Formula & Space group & Case & Theory & Theoretical band gap [eV] & measured \\
\hline
hexagonal magnesium nitride & P6$_3$/mmc & - & HSE06 hybrid DFT & 2.55 & Mg3N2 (anti-bixbyite, Ia-3): band gap = 2.8 eV \\
monoclinic ScGaAu$_2$O$_6$ & P2/m & - & evGW0@r2SCAN & 3.02 & - \\
monoclinic In$_3$GaN$_2$Sb$_2$ & Cm & - & HSE12s & 0.00 & - \\
tetragonal perovskite PTO & - & +1% uniaxial strain along [100] & DD-r2SCANH & 3.36 & - \\
rhombohedral RbNCO & R3m & - & WC & 4.49 & - \\
Cu3NbSe3Te & R3m & - & HSE06 hybrid DFT & 1.94 & - \\
monoclinic BeMg$_3$Te$_4$ & Cm & -0.5% uniaxial strain along [010] & DFT (PBEsol) & 2.21 & - \\
tetragonal RaAuSeF & P4/nmm & -1% biaxial strain in the (110) plane & rSCAN & 0.55 & - \\
Li2TiN2 & P-3m1 & on the lattice of Li2HfN2 & GW (G0W0 from PBE) & 1.77 & - \\
tetragonal LaTi$_2$Ge$_4$ & I4/mmm & - & HSE06 hybrid DFT & 0.00 & - \\
tetragonal Rb$_2$CdF$_2$Cl$_2$ & I4/mmm & at 1.5 GPa & HSE06 hybrid DFT & 5.41 & - \\
orthorhombic Rb$_4$I$_3$BrF$_4$ & Amm2 & +1.5% uniaxial strain along [001], other dimensions held & r2SCAN meta-GGA & 1.80 & - \\